First-principles data

We ran PBEsol on r2SCAN geometries on H on O's site (1.8 Å into the monoclinic HfO2(010) from the electrode's outer plane; nearest its centre are H at 0.0 Å, Ti at 1.9 Å and Hf at 1.9 Å) in a stack of MIM structure with a monoclinic HfO2(010) dielectric and TiN(001) electrodes (remark: atoms' shifts narrowly missed their lab check; one small model of the interface; the stack has a lower, rebuilt form) and found that its defect-induced N 1s core-level binding energy shift (initial-state approximation, mean of 2 atoms at 2.6 Å from the defect centre, lower-valued of 2 groups there) is 0.02 eV, its defect-induced ΔEB(N 1s) (initial state, one atom 2.6 Å from the defect center, higher of 2 distinct values there) is 0.16 eV, its defect-induced initial-state O 1s core-level shift for one atom 2.8 Å from the defect center is 0.26 eV, its defect-induced initial-state Hf 4f core-level shift for one atom 2.9 Å from the defect center is -0.14 eV, its defect-induced initial-state N 1s core-level shift for one atom 3.0 Å from the defect center is 0.09 eV and its defect-induced initial-state O 1s core-level shift for one atom 3.1 Å from the defect center is 0.19 eV.
When interstitial H (charge +1; 1.5 Å into the amorphous Si3N4 from the interface at the metal face (0001) of Al0.25Ga0.75N; nearest its centre are H at 0.0 Å, N at 1.0 Å and Si at 2.3 Å) in a stack of Si3N4 on the polar faces of Al0.25Ga0.75N is calculated with PBEsol on HSE06 geometries (remark: atoms' shifts narrowly missed their lab check; one small model of the interface), the defect-induced initial-state N 1s core-level shift for one atom 1.0 Å from the defect center is 2.34 eV, the defect-induced initial-state Si 2p core-level shift for one atom 2.3 Å from the defect center is 0.92 eV, the defect-induced initial-state Si 2p core-level shift for one atom 2.4 Å from the defect center is 0.87 eV, the defect-induced initial-state Ga 2p core-level shift for one atom 2.5 Å from the defect center is 0.80 eV, the defect-induced initial-state N 1s core-level shift for one atom 2.5 Å from the defect center is 0.50 eV and the defect-induced initial-state N 1s core-level shift for one atom 2.7 Å from the defect center is 0.62 eV.
When H on O's site (2.1 Å into the amorphous HfO2 from the electrode's outer plane; nearest its centre are H at 0.0 Å, Hf at 2.0 Å and Hf at 2.1 Å) in a stack of MIM capacitor with TiN(001) electrodes, amorphous HfO2 and amorphous SiO2 dielectrics and 1.7 added O per nm² is calculated with PBEsol on r2SCAN geometries (remark: atoms' shifts narrowly missed their lab check; one small model of the interface), the average initial-state N 1s BE shift due to the defect for 2 atoms 2.8 Å from its center is 0.12 eV, the defect-induced initial-state O 1s core-level shift for one atom 3.1 Å from the defect center is 0.08 eV, the defect-induced initial-state N 1s core-level shift for one atom 3.1 Å from the defect center is 0.08 eV, the defect-induced initial-state O 1s core-level shift for one atom 3.2 Å from the defect center is 0.15 eV, the defect-induced initial-state N 1s core-level shift for one atom 3.2 Å from the defect center is 0.05 eV and the defect-induced initial-state O 1s core-level shift for one atom 3.3 Å from the defect center is 0.06 eV.
We ran PBEsol on HSE06 geometries on an N dangling bond (backed by two Si) (charge +1; 1.1 Å into the amorphous Si3N4 from the interface; nearest its centre are N at 0.0 Å, N at 1.7 Å and Si at 1.7 Å) in a stack of SiO2 on Si3N4 (model 2) (remark: atoms' shifts narrowly missed their lab check; one small model of the interface) and found that its initial-state N 1s core-electron binding energy shift (ΔCEBE) induced by the defect on one atom lying 3.1 Å from its centre, the highest in value of 3 classes at that radius is 1.23 eV, its defect-induced initial-state O 1s core-level shift for one atom 3.6 Å from the defect center is 0.28 eV, its defect-induced initial-state Si 2p core-level shift for one atom 4.0 Å from the defect center is 0.86 eV, its defect-induced initial-state O 1s core-level shift for one atom 4.1 Å from the defect center is 0.31 eV, its defect-induced initial-state N 1s core-level shift for one atom 4.1 Å from the defect center is 0.23 eV and its defect-induced initial-state Si 2p core-level shift for one atom 4.1 Å from the defect center is 0.65 eV.
We ran PBEsol on HSE06 geometries on an N vacancy (charge +3; 5.9 Å into the GaN from the interface at the N face (000-1) of GaN; nearest its centre are Ga at 2.3 Å, Ga at 2.4 Å and Ga at 2.4 Å) in a stack of SiO2/GaN system (polar GaN orientations) (remark: atoms' shifts narrowly missed their lab check; one small model of the interface) and found that its initial-state N 1s binding-energy shift caused by the defect (mean over 3 atoms 3.2 Å from the defect's centre, the highest in value of 3 sorts there) is 1.23 eV, its defect-induced initial-state N 1s core-level shift for one atom 3.3 Å from the defect center is 0.62 eV and its defect-induced initial-state Ga 2p core-level shift for one atom 3.3 Å from the defect center is 1.07 eV.
When interstitial H (charge +1; 4.9 Å into the Al0.25Ga0.75N from the interface at the N face (000-1) of GaN; nearest its centre are H at 0.0 Å, N at 1.0 Å and Ga at 1.9 Å) in a stack of pseudomorphic Al0.25Ga0.75N/GaN(0001) is calculated with PBEsol on HSE06 geometries (remark: atoms' shifts narrowly missed their lab check; one small model of the interface; the alloy is an ordered stand-in), the average initial-state N 1s BE shift due to the defect for 3 atoms 3.3 Å from its center is 0.32 eV and the average initial-state Ga 2p BE shift due to the defect for 2 atoms 3.4 Å from its center is 0.33 eV.
When an O vacancy (charge +2; 3.0 Å into the amorphous SiO2 from the interface at the Si face (0001) of 4H-SiC; nearest its centre are Si at 1.8 Å, O at 2.0 Å and O at 2.1 Å) in a stack of nitrided SiO2 on the (0001) and (000-1) faces of 4H-SiC is calculated with PBEsol on HSE06 geometries (remark: atoms' shifts narrowly missed their lab check; one small model of the interface), the defect-induced initial-state N 1s core-level shift for one atom 2.5 Å from the defect center is 1.76 eV, the defect-induced initial-state Si 2p core-level shift for one atom 2.5 Å from the defect center is 1.22 eV, the defect-induced initial-state N 1s core-level shift for one atom 2.6 Å from the defect center is 1.22 eV, the defect-induced initial-state O 1s core-level shift for one atom 2.7 Å from the defect center is 1.13 eV, the average initial-state Si 2p BE shift due to the defect for 2 atoms 2.8 Å from its center is 1.15 eV and the defect-induced initial-state N 1s core-level shift for one atom 2.8 Å from the defect center is 1.13 eV.